Computed values

At the r2SCAN meta-GGA level, TaNb<sub>2</sub>O<sub>7</sub>F in Pmmn shows an enthalpy of formation of -2.98 eV per atom.
According to r2SCAN meta-GGA, LuMnSi<sub>2</sub> in C2/m (non-spin-polarized) has an enthalpy of formation of -0.44 eV per atom.